Simulation summary

SnTe [Pnma], -2% biaxial strain in the (100) plane by r2SCAN+rVV10 => frequency of the lowest Γ-point optical mode (negative values denote imaginary frequencies) 20.37 cm⁻¹
A15 Nb3Sn [No. 223], +1% axial strain in the [111] direction by r²SCAN => frequency of the lowest Γ-point optical mode (negative values denote imaginary frequencies) 70.03 cm⁻¹
LaAuZnP2 [No. 156] by HSE06 => frequency of the lowest Γ-point optical mode (negative values denote imaginary frequencies) 57.35 cm⁻¹
Ba3SSe2 [No. 71] by PET-OMat-S (machine-learned potential) => frequency of the lowest Γ-point optical mode (negative values denote imaginary frequencies) 64.36 cm⁻¹, average κL at 300 K 3.705 W/mK, isotropic average of the lattice thermal conductivity tensor at 300 K in the absence of isotopic disorder 3.731 W/mK